{"formula": "Ir(CH2CHCH2)3 adsorbed on Ir(211) precovered with 7.7 CO per nm²", "case": "1.82 nm² cell", "xc": "rev-vdW-DF2", "shortest Ir(adsorbate)–Ir(surface) bond length [angstrom]": 2.65, "nearest surface Ir distance from adsorbate C [angstrom]": 2.09, "longest C–C bond in the adsorbed species [angstrom]": 1.48, "longest Ir–C bond in the adsorbed species [angstrom]": 2.28}